formula, space group, case, functional, remark, result
gaseous LaH(iPr)2, -, name: hydridodiisopropyllanthanum, CCSD(T)//ωB97X-D3(BJ), not checked against measurements, vertical ionization energy 7.13 eV; adiabatic ionization energy 6.46 eV; vertical electron affinity 0.19 eV; adiabatic electron affinity (the anion is rearranged) 0.46 eV; anion vertical detachment energy (the anion is rearranged) 0.63 eV
GaSb, -, "Sn-on-Sb substitution, in the q = -1 charge state", PBEsol, -, distance from Sn to Ga (the 4 nearest Ga) 2.59 Å
elementary step O₂* → 2 O* on the Si termination of tetragonal WSi₂(112) at a precoverage of 12.9 O nm⁻², -, A = 1.24 nm², harmonic transition-state theory on RPBE//rev-vdW-DF2, "the surface itself rearranges; the layer rearranges into a higher form than its reference, and a lower one may exist; may include a further rebuilding of the surface", "log10 of the backward rate constant in s⁻¹ (300 °C, per site at unit coverages) -26.5"
transition state in the aqueous oxidation of the Si-H bond of SiH(OH)2-H by H2O2, -, "3 further explicit waters, etchant at 1 mol/L, one-step oxidation; at this point: Si-O forms, H-O forms, Si-H breaks and O-O breaks", B3LYP-D4/C-PCM, -, Si-H distance (bond to the leaving group) 1.530 Å; magnitude of the imaginary frequency 467 cm-1; Si-O distance (forming bond) 1.927 Å; angle between the forming bond and the bond to the leaving group 63 degrees
amorphous Ga-Zn mixed oxide with a molar Ga-to-Zn ratio of 2:1, -, "Zn atom (bonded to 4 O; 3.76 Å from the defect) at an O vacancy with one H 4.1 Å away (charge -1; as H on metal; the missing O was bonded to 2 Ga and 1 Zn; the metals nearest to the vacant site are Zn at 1.3 Å, Ga at 1.4 Å, Ga at 2.5 Å, Ga at 3.3 Å and Ga at 3.7 Å)", r2SCAN, "not checked against measurements; a learned potential made the glass; metals trap two of the electrons; includes a lasting rearrangement of the glass; without the cell's charged background, about 0.2 eV higher per unit of positive charge; with the core hole its sign may differ", initial-state Zn 1s binding-energy shift (relative to its element's mean in the defect-free film) 0.34 eV; initial-state Zn 1s binding-energy shift (relative to the same atom without the defect) -0.05 eV
amorphous In-Ga-Zn oxide (In:Ga:Zn = 3:2:1), -, "O atom (of a hydroxyl; neighbours Ga at 1.96 Å (which has 5 O), Ga at 1.98 Å (3 O), In at 2.42 Å (5 O); H at 1.019 Å; 1.02 Å from the defect) at interstitial H (charge -1; as a hydroxyl; nearest metals Ga at 2.3 Å, In at 2.5 Å, Ga at 2.5 Å, In at 2.6 Å and In at 2.9 Å)", HSE06 ΔSCF on r2SCAN geometries, "a learned potential made the glass; metals trap two of the electrons, and in HSE06 such forms are almost never as stable as charge +1; includes a lasting rearrangement of the glass; without the cell's charged background, about 0.2 eV higher per unit of positive charge", core-level O 1s binding-energy shift (relative to its element's mean in the defect-free film) 1.32 eV
(112̄2)[11̄00] symmetric tilt grain boundary in hcp Ru, -, "pulled perpendicular to the grain boundary at 0 K with the cross-sectional lattice fixed, 44 sites, minimum width 4.7 Å, boundaries spaced 13 Å", RPBE, "not checked against measurements; the boundary gave way in part first, so it may depend much on the loading steps", change in the ideal tensile strength from the perfect crystal's (that being pulled the same way in its smallest cell) -21.1 %
amorphous In-Ga oxide (In:Ga = 1:5), -, "Ga atom (bonded to 5 O; 3.66 Å from the defect) at an O vacancy (charge 0; the missing O was bonded to 3 Ga; nearest metals Ga at 1.5 Å, Ga at 1.5 Å, Ga at 3.4 Å, Ga at 3.7 Å and Ga at 3.7 Å)", HSE06 on r2SCAN geometries, "such values missed their lab check; a learned potential made the glass; includes a lasting rearrangement of the glass; the sign means little, as η is near 1", quadrupole coupling C_Q of ⁷¹Ga 20.2 MHz
amorphous In-Ga-Zn oxide (In:Ga:Zn = 1:2:1), -, "O atom (neighbours Ga at 1.85 Å (which has 4 O), In at 2.10 Å (6 O), In at 2.11 Å (6 O)), defect-free, quenched sample 6, 1 eV broadening, energy scale calibrated to ZnO's measured peak", r2SCAN with half a core hole, such values missed their lab check; a learned potential made the glass, onset of the O K-edge absorption (where the cross-section reaches 0.25 Mb) 531.75 eV; centroid of the O K-edge absorption (over 528 to 548 eV) 538.64 eV; peak energy of the O K-edge absorption (1st of 3 peaks) 533.6 eV; peak energy of the O K-edge absorption (2nd of 3 peaks) 534.7 eV; peak energy of the O K-edge absorption (3rd of 3 peaks) 538.0 eV
amorphous Ru30Al45N25, -, melt-quenched, r2SCAN on PBEsol geometries, "its elements have begun to separate, so it may depend on the cell's size; not fully relaxed; a learned potential made the glass", rough share of the projected density of states at the Fermi level (on Ru) 92 %; rough share of the projected density of states at the Fermi level (on Al) 3 %; rough share of the projected density of states at the Fermi level (on N) 4 %
SiI₃N(C(CH₃)(NCH₃))(CH₃)* → Me-amd* + SiI₃* on the Co/Si-terminated CoSi₂(110) surface, -, "Me-amd: N,N'-dimethylacetamidinate", optB88-vdW//rev-vdW-DF2, the same calculation in rev-vdW-DF2 missed its lab check; the saddle is mainly another motion than the bond's breaking; further bonds break past the saddle, energy of the transition state relative to the gas-phase reactant -0.79 eV
"In-Ga-Zn oxide (amorphous, 5:1:6 metal atomic ratio)", -, "In atom (neighbours O at 2.06, 2.12, 2.18 and 2.27 Å; nearest metal Zn at 2.75 Å; 2.03 Å from the defect) with the most spin in its sphere at an O vacancy holding one H (charge 0; as H on metal; the missing O was bonded to 2 In and 2 Zn; nearest metals Zn at 1.9 Å, In at 2.0 Å, In at 2.0 Å, Zn at 2.3 Å and Zn at 3.1 Å)", LAK on r2SCAN geometries, a learned potential made the glass; it may ionize in a larger cell; this form is never the stable one in HSE06, net s spin on the atom (in its PAW sphere) 0.083 electrons; net p spin on the atom (in its PAW sphere) 0.069 electrons; net d spin on the atom (in its PAW sphere) 0.007 electrons
antiparallel bilayer of GaSe-type AlSe on PtSe₂ in AbC BaaB stacking, -, "bottom-up stacking notation, uppercase anions, strained into a commensurate 1×1 cell", rev-vdW-DF2 with spin-orbit coupling, not checked against measurements, valence band maximum relative to the vacuum above (at 0.25 of the way from Γ to K) -5.429 eV; share of the valence band maximum on layer 1 from the bottom 75 %; share of the valence band maximum on layer 2 from the bottom 25 %; conduction band minimum relative to the vacuum above (at 0.48 of the way from Γ to M) -4.355 eV; share of the conduction band minimum on layer 1 from the bottom 95 %; share of the conduction band minimum on layer 2 from the bottom 5 %
4H-SiC, P63mc, "Sc on Si's site next to interstitial H, in its lowest form at each charge", DD-r2SCAN, not checked against measurements, transition level above valence band (0/-2) 2.73 eV; pressure coefficient of the transition level's height above the valence band (0/-2) 5 meV/GPa; pressure coefficient of the transition level's depth below the conduction band (0/-2) -2 meV/GPa
P substituting for Si close to the interface of SiO₂ with the polar 4H-SiC surfaces, -, "2.3 Å into the amorphous SiO2 from interface 2, the C face, (000-1), of 4H-SiC against SiO2, at a site bonded to 1 C + 3 O", r2SCAN, one site in one model; one charge is only metastable; its depth differs with its charge; the same calculation in HSE06 missed its lab check, transition level above valence band of 4H-SiC (+1/0) 3.53 eV; transition level above valence band of 4H-SiC (+1/-1) 2.69 eV
gaseous SiEt(OMe)3, -, name: ethyltrimethoxysilane, CCSD(T)//ωB97X-D3(BJ), not checked against measurements, vertical ionization energy 10.19 eV; adiabatic ionization energy 9.02 eV
SiO₂(0001) (α-quartz) with a surface hydroxyl density of 9.7 nm⁻² in the form of geminal silanols, -, "etch step (*O)SiF3 + HF(g) + HF(g) → *OH + HF(g) + SiF4(g) (HF breaking the last Si-O back bond, with a second HF as the proton's relay; once the site has reacted with 1 HF), cell area 1.44 nm²", ωB97M-V//r2SCAN+rVV10, not checked against measurements, co-adsorption energy of both molecules before reaction (negative if bound) -0.97 eV
"TS1 (Cd(OH)(H₂O)₂-TeH + HBr, Cd–Te cleavage, CdTe cluster model, aq.)", -, "3 further explicit waters, etchant at 1 mol/L, its parts already together, a path on which the metal first binds the new group; at this point: Cd-Br forms", ωB97M-V/SMD//B3LYP-D4, -, Cd-Te Wiberg bond order (bond to the leaving group) 0.54; intrinsic atomic orbital charge on the central Cd 1.39 e; intrinsic atomic orbital charge on the leaving Te -0.59 e
"NH₂/H-terminated Si(100)-(2×1) (one of each per dimer, all NH₂ on the same side of the dimer row)", -, "O atom (in CH2O2; bonded to C, and to Si of the surface) of reacted HCOOH (inserted into a surface Si-Si bond), surface coverage 0.85 nm⁻²", PBEsol ΔSCF on r2SCAN+rVV10 geometries, not checked against measurements; other products may be lower, core-level O 1s binding-energy shift (relative to O bonded to C in gaseous HCOOH) -2.98 eV
monoclinic ZrO2, P21/c, "Cd on Zr's site, net spin 1 μB at charge -1 and 0 μB at charge -2", r2SCAN, one charge is never the lowest (negative U); this method missed its lab check, transition level above valence band (-1/-2) 0.44 eV; transition level below conduction band (-1/-2) 3.71 eV
"restructured fluorinated (101̄0)-oriented wurtzite ZnO surface with F, after exchanging 3.0 × 10¹⁴ O atoms/cm² for 2 F apiece", -, "removal of one surface atom as ZnF2(g), cell area 1.34 nm²", rev-vdW-DF2//r2SCAN+rVV10, "not checked against measurements; a rebuilt layer, which a real surface needn't reach; an upper bound", "removal energy (at the easiest site found, with any ligands taken from the surface) 3.08 eV"
clean NiAl(110), -, "ordered monolayer of the phosphonic acid C10H6F17O3P (R-PO(OH)2 → RPO3* + H2, R = 1H,1H,2H,2H-perfluorodecyl), packing density 2.47 molecules/nm², 2 per supercell", optB88-vdW on rev-vdW-DF2 geometries, this kind of calculation missed its lab check; such changes were mostly too negative; noisy by about 0.05 eV, change in work function on coating -0.16 eV
thermal atomic layer deposition of nickel on Ni(111) from nickel acetylacetonate (Ni(acac)2) and H₂O, -, "doses: 10 Pa for 2 s then 100 Pa for 10 s, with 5 s purges, acac: acetylacetonate", a mean-field microkinetic model on r2SCAN+rVV10//rev-vdW-DF2 (worse than guessing on published processes), "this model missed its lab check; the model has no sink for the precursor's carbon, so any that stays limits growth; self-limited growth, with solid C favoured", net Ni growth per cycle (200 °C) 0.32 atoms/nm²
a-Si:H with 10 at.% H (H₁₂Si₁₀₈ model), -, "reaction Si-Si + HBr → Si-Br + H-Si of one molecule with one Si-Si bond, one Si–Si bond (2.33 Å) chosen for a low-lying TS, with 4 Si around the attacked atom and 4 Si around the leaving atom, whose other bonds lie at 89°, 111° and 134° to it", r2SCAN+rVV10, this method missed its lab check on reaction energies; a learned potential made the glass; other bonds change too; some cells of the glass have a lower form; the attacked bond doesn't fully break, "free energy of reaction (each gas at 1 bar, 25 °C) 0.10 eV; free energy of reaction (each gas at 1 bar, 400 °C) 0.65 eV; free energy of reaction (each gas at 1 bar, 900 °C) 1.35 eV"
silicon–carbon bond scission by the NH₂O⁻ ion in water for SiC or SiCO modeled as the cluster SiF₃-CH₂SiH₃, -, "extra explicit waters: 3, etchant: 1 M, mechanism: associative", ωB97M-V/SMD//B3LYP-D4, "this method missed its lab check; no saddle was found, so a constrained structure stands in for it", "Gibbs energy of the first transition state relative to the separated reactants (Si-O forms and 2 H transfers, 25 °C) 40.2 kJ/mol"
ZnTe, -, "Cu-on-Zn substitution, spin magnetic moments of 1 and 0 μB in charge states 0 and -1, respectively", r2SCAN, depends on the cell's size; such values missed their lab check, emission width at 0 K (electron capture at charge 0) 0.08 eV; emission width at 0 K (hole capture at charge -1) 0.08 eV
TaN, "P6̄m2, hexagonal", "unsupported (112̄0) film with a thickness of 2.94 nm, made, number of atomic layers: 20, T: 300 K, transport axis: [0001]", PBEsol on rescaled r2SCAN geometries, not checked against measurements, ballistic conductance per width 7.16 G₀/nm; ballistic conductance per cross-sectional area 0.190 ×10¹⁵ S/m²; ratio to the bulk's ballistic conductance per area 5.94; ratio to the bulk's conductivity (at the same constant relaxation time) 5.52; share of the ballistic conductance in the majority spin channel 58 %
clean p(2×2)-reconstructed Ge(100) surface with asymmetric (buckled) dimers after uptake of 7.8 I atoms/nm², -, "removal of one surface atom as GeI3(g), cell area 1.28 nm²", RPBE//r2SCAN+rVV10, "not checked against measurements; a rebuilt layer, which a real surface needn't reach; an upper bound", "removal energy (at the easiest site found, with any ligands taken from the surface) 0.34 eV"
the aqueous cleavage of the W-O bond of WO2(OH)-OWO2OH (a cluster model of WO3) by H2PO4⁻, -, "3 further explicit waters, etchant at 1 mol/L, a path on which the metal first binds the new group", LC-ωPBE-D3(BJ)/SMD//B3LYP-D4, "this method missed its lab check; includes the metal's uptake of water; the metal may hold too few waters; forms with a further bridge, which can be much lower, were left out", Gibbs energy of the product complex relative to the separated reactants (25 °C) -60.1 kJ/mol
a Si vacancy near the interface of SiO2 on relaxed Si0.75Ge0.25(001), -, "7.9 Å into the Si0.75Ge0.25 from interface 1, at a site bonded to 1 Ge + 3 Si", TASK, one site in one model; the defect moves or rebonds away from this site; the same calculation in HSE06 missed its lab check, effective correlation energy U (charge 0) 0.49 eV; effective correlation energy U (charge -1) 0.33 eV
intermediate of the gas-phase ligand exchange Ta((CH3)3CN)(N(CH3)2)3 + SiH2I2 → Ta((CH3)3CN)(N(CH3)2)2I + SiH2IN(CH3)2, -, "singlet, with both the reactant and the product bonds", ωB97X-D3(BJ), -, Si-N distance (bond that the reaction forms) 1.94 Å; Si-N Mayer bond order (bond that the reaction forms) 0.67
bilayer of GaSe-type Ga2SSe (S-Ga-Ga-Se from the bottom) on H-MoTe2 midway between AbA BaaB and AbA CbbC stacking, -, "bottom-up stacking notation, uppercase anions, strained into a commensurate 1×1 cell", rev-vdW-DF2, not checked against measurements, electrostatic potential step (vacuum above minus below) 252.2 mV